Computed values

[r2SCAN+rVV10] CsHgRhCl₆ (P312): hole mass (in the ab plane) = 6.7 m_e, hole mass (along c) = 29 m_e
[DFT-r2SCAN] CaCo₂SbN (Cmcm): volume = 15.6 Å³ per atom
[r2SCAN+U] Pb(VO)₂(PO₄)₂ (P2₁/c): shear modulus = 31.2 GPa, Young's modulus = 82.9 GPa, Poisson ratio = 0.33, density = 4.66 g/cm³, hydrostatic bulk modulus = 78.8 GPa, universal anisotropy index = 1.2
[DFT-r2SCAN] Li₂AgNp₃S₈ (R3m): mean electron effective mass = 2.60 electron masses